## AlAuTi [F-43m], temperature: 300, bands: hse06, carriers: holes, doping: 19
strained cells' stresses (r2SCAN) results
longitudinal modulus used as AMSET input: 213 GPa

## tetragonal Cu2S
HSE06 hybrid DFT results
calculated bandgap energy: 1.74 eV
experiment: Cu2S (P21/c): band gap 1.2 eV (indirect)

## Li3N [Pm-3m]
r2SCAN meta-GGA results
volumetric mass density: 0.98 g/cm3
E_compound − E_competing phases: 6 meV per atom
experiment: Li3N (phase not stated): density 1.27 g/cm³ (hexagonal)

## AlInZnGeSb4 [I-4]
HSE06 hybrid DFT results
total magnetic moment per atom: 0.00 μB/atom